Simulation summary

Q: What does DFT-r2SCAN give for the a-ZrO2–crystalline Ti3Nb interface, with 4.5 O/nm² at the interface (remark: a learned potential made the glass)?
A: The vacuum WF of the gate electrode with the dielectric removed is 4.241 eV and the W_sep (unrelaxed) is 4.583 J/m^2.

Q: What does r2SCAN+rVV10 give for rhombohedral LaCuO3(01-12) on a tetragonal SrWO4(001) substrate (remark: this method failed a lab check: work of separation)?
A: The interfacial work of separation is 1.16 J/m^2.

Q: What does r2SCAN with HSE06 band edges give for the RuAl/GaAs(110) interface (remark: this method failed a lab check: a barrier's change between two contacts on one III–V crystal; this method failed a lab check: a barrier's change between two nitrides or other such compounds on Si or Ge)?
A: The φ_Bn is 0.91 eV and the φ_Bp is 0.31 eV.

Task: estimate the r2SCAN with hybrid band edges result for the a-Ga2O3–GaAs interface (remark: a learned potential made the glass; this method failed its lab check).
Answer: conduction band discontinuity ΔE_c (positive if higher in the insulator) 0.021 eV and valence band discontinuity ΔE_v (positive if higher in the semiconductor) 3.433 eV
As measured, the interface of GaAs with Ga2O3 has a conduction band offset of 0.8 eV (Ga2O3's edge is the higher, MBE film, internal photoemission) and a valence band offset of 2.6 eV (GaAs's edge is the higher, film, oxide grown by MBE, internal photoemission).

Task: estimate the DFT-r2SCAN result for the Au/AlN(0001) interface.
Answer: energy per unit interface area 1.56 J/m^2

Q: What does DFT-r2SCAN give for type-B CoSi2(111)/Si(111) interface with boron substituted for silicon (1.95×10¹⁴ per cm²) (remark: another sort of site lies lower; the Fermi level reaches a band edge; a lone dopant may differ; an idealized interface; this method failed its lab check)?
A: The n-SBH shift relative to the undoped interface is 0.26 eV.

Q: What does r2SCAN+rVV10 with HSE06 band edges give for I41/a ZrGeO4(001) on Pca21 ZrO2(100)?
A: The valence band discontinuity ΔE_v (positive if higher in the film) is -0.38 eV and the conduction band discontinuity ΔE_c (positive if higher in the film) is -0.06 eV.

Q: What does r2SCAN+rVV10 with HSE06 band edges give for the InTaO4(−111)–In(101) interface?
A: The φ_Bn is 1.70 eV.

Q: What does r2SCAN+rVV10 give for hexagonal Nb3Te4(10-10) on an orthorhombic MgSiN2(010) substrate?
A: The closest atomic contact across the interface is 2.05 angstrom and the interfacial dipole energy is -0.17 eV.

Task: estimate the r2SCAN+rVV10 result for the corundum-type Al2O3(11−20)–NiAl(110) interface (remark: this method failed a lab check: a work of adhesion's change between two substrates).
Answer: interfacial work of separation 1.42 J/m^2, work of adhesion W_ad (at most 2γ_metal) 1.42 J/m^2 and equilibrium contact angle 107 °

Task: estimate the r2SCAN+rVV10 result for single-layer α-In2Se3 (octahedral In down) on a Ti(0001) electrode (remark: the sheet didn't stay whole).
Answer: W_ad (unrelaxed) 6.187 J/m^2, vertical separation d_z at the interface 1.863 angstrom, contact work function 4.581 eV and vacuum level change (sheet-covered minus bare surface) 0.199 eV

Task: estimate the DFT-r2SCAN result for the AuIn2/diamond(111) interface.
Answer: energy per unit interface area 4.03 J/m^2